DFT results

Zr(NMe2)4 adsorbed on amorphous SiO2 with 4.1 Si-CH3 per nm² (intact molecule, surface coverage 0.69 nm^-2) was studied in HSE06-D3//r²SCAN+rVV10 (remark: not checked against measurements; one small patch, and a learned potential made the glass), where its ΔE_ads (negative means binding) equals -0.96 eV.
Ta (Im-3m) (in shear on (110) along [1-10], other stresses relaxed) was studied in PBEsol (remark: the same calculation in r2SCAN missed its lab check; the functionals may not fail in the same way), where its theoretical shear strength at the first true-stress peak equals 11.3 GPa.
Within TASK, interstitial O near the interface of amorphous Al2O3 on amorphous InGaZn4O7 (5.4 Å into the amorphous Al2O3 from interface 2, bonded to 1 O at charge +2, bonded to 4 Al at charge -2) (remark: one site in one model; shallow levels aren't counted; the defect moves or rebonds away from this site; its depth differs with its charge) is found to have a most stable defect charge state with the Fermi energy at the amorphous InGaZn4O7 valence-band edge of 2 e and a stable charge state at the CBM of amorphous InGaZn4O7 of -2 e.
Within r²SCAN+rVV10, Au_5 cluster on the clean TaC(100) surface (energetically best arrangement flat on the substrate) is found to have a minimum intra-cluster Au-Au bond length of 2.61 Å, a shortest distance to a surface Ta atom of 2.65 Å, a cluster net charge from Bader analysis of -1.64 e, a Σm_Hirshfeld over the cluster atoms (spin only) of 0.0 μ_B and an E_adh, frozen free-cluster reference (positive = bound) of 9.01 eV.
Within harmonic transition-state theory on r²SCAN+rVV10//rev-vdW-DF2, SiH2Cl2_ad → SiH2Cl_ad + Cl_ad on the (010) facet of ScSi terminated by both Sc and Si (axis lengths c < a < b) (remark: the same calculation in rev-vdW-DF2 missed its lab check on barriers; the program warned about an electronic state; it probably has a faster way to split; no saddle was found on the path) is found to have a base-10 logarithm of the per-site reverse rate constant in s⁻¹ at 300 °C and unit coverages of 5.3.
Within one-shot HSE06 on r²SCAN+rVV10 orbitals and geometries, the 6-cation-layer free-standing (100) slab of C2/m θ-Al2O3 (indexed on a 11.8 × 2.9 × 5.6 Å cell, 2×1 cell, with 2 × (O replaced by NH) on each face per 33 Å² cell) (remark: not checked against measurements; sensitive to the arrangement of H; the k-mesh can miss a band edge) is found to have a depth of the bulk conduction band minimum below the mean vacuum level of the two faces of 0.08 eV.
the gas-phase ion-pair formation e⁻ + FeCl2(CO) → FeCl2⁻ + CO⁺ + e⁻ was studied in ωB97M-V//ωB97X-D3(BJ) (remark: not checked against measurements), where its minimum energy thermochemically required for the reaction at 0 K equals 12.56 eV.
MoOCl4 adsorbed on NH-precovered Mo(110) with 5.3 NH per nm² (supercell area of 1.12 nm²) was studied in rev-vdW-DF2 (remark: the layer rearranges into a higher form than its reference, and a lower one may exist; a pose with a barely broken bond is lower; an adsorbed state may be short-lived; it may split as it lands), where its shortest adsorbate-surface Mo-Mo bond length equals 2.52 Å, its shortest Cl–Mo bond length between adsorbate and surface equals 2.56 Å, its shortest O–Mo bond length between adsorbate and surface equals 2.03 Å, its longest molybdenum-chlorine bond length in the adsorbate equals 2.69 Å and its Mo–O bond distance in the adsorbate equals 2.34 Å.
Within PBE0-D3(BJ)//ωB97X-D3(BJ), the gas-phase dissociative ionization e⁻ + Si(nPr)F3 → SiF3⁺ + nPr + 2 e⁻ (remark: not checked against measurements) is found to have a minimum energy thermochemically required for the reaction at 0 K of 13.27 eV.
Within ωB97M-V//r²SCAN+rVV10, the reaction PhCOOH → C7H5O2* + H* (by O-H scission; PhCOOH = benzoic acid) on amorphous HfO2 with 6.7 OH per nm² (1.19 nm² cell) (remark: not checked against measurements; one patch of a glass that a learned potential made; other bonds change too) is found to have a reaction energy with the products still adsorbed, referenced to the separated reactants of -1.62 eV.
H2O2 adsorbed on Si(100)-(2×1), with one NH2 and one H on each dimer, and every NH2 on the same side of the row (coverage 0.85 per nm², intact) was studied in r²SCAN+rVV10 (remark: at best metastable, as a reacted form is lower in r2SCAN+rVV10), where its closest H···N hydrogen-bonding contact, adsorbate O-H as donor equals 1.78 Å, its largest adsorption-induced change in O-H bond length equals 0.033 Å and its largest O-O bond length change upon adsorption equals 0.000 Å.
Ru(C2H5)Cp(CO)2 adsorbed on Ru(0001) precovered with 7.5 NH per nm² (supercell area of 1.59 nm²) was studied in rev-vdW-DF2, where its adsorbate net charge from Bader charge analysis equals -0.93 e, its work function change upon adsorption, ΔΦ equals 0.02 eV and its largest harmonic frequency of the adsorbed species equals 3189 cm^-1.